Calculated properties

Crystal; Case; Functional; Result
hydroxylated (101) surface of α-cristobalite SiO2, 4.9 OH nm⁻², all single silanols; "reaction O-SiH3* + NH3 → O-SiH2(NH2)* + H2 (co-reactant's ligand exchange; following O-H* + SiH3(NiPr2) → O-SiH3* + HNiPr2; the grafted Si is bonded to one O of the surface), 1.63 nm² cell"; r2SCAN+rVV10; lower bound on the TS imaginary frequency 755 1/cm
Si(100)-(2×1), with one NH2 and one H on each dimer, and every NH2 on the same side of the row; etch step (*Si)2(*SiH)Si(NH2) + HF(g) + H2O(g) → (*Si)2SiF(NH2) + *SiH2 + H2O(g) (HF breaking the Si-Si dimer bond, with H2O as the proton's relay), 1.18 nm² cell; r2SCAN+rVV10; TS imaginary frequency (lower bound) 412 1/cm